With r2SCAN+D3(BJ), we obtain for monoclinic CuBiO<sub>2</sub> (C2/m, no. 12) a ΔH<sub>f</sub> of -0.9 eV/atom.
Calculations on MgPtNiAl (F-43m) with HSE06 hybrid DFT (remark: doubtful: it includes the strain energy of another functional's geometry) yield a ΔH<sub>f</sub> of -0.8 eV/atom.